Simulation summary

compound & system & theory & remark & solute binding energy relative to a substitutional site in bulk Mo, negative if bound [eV] \\
\hline
indium at the Σ9 (221)[1-10] symmetric tilt grain boundary in bcc molybdenum & substituting on the most open Mo site, one solute atom per 0.89 nm² & r2SCAN & this method missed its lab check & -1.26 \\